Simulation summary

- BiAuMg [P4/nmm, no. 129]: PET-OMat-S (machine-learned potential) lowest optical phonon at the zone centre (negative if imaginary) -38.45 cm⁻¹
- L10 PtPd: revPBE lowest optical phonon at the zone centre (negative if imaginary) 141.6 cm⁻¹
- Al₂NiTi [P3m1, no. 156]: EAM (force field) lowest optical phonon at the zone centre (negative if imaginary) 77.62 cm⁻¹
- C54 TiSi₂, under 6 GPa: GGA-PBEsol lowest optical phonon at the zone centre (negative if imaginary) 198.1 cm⁻¹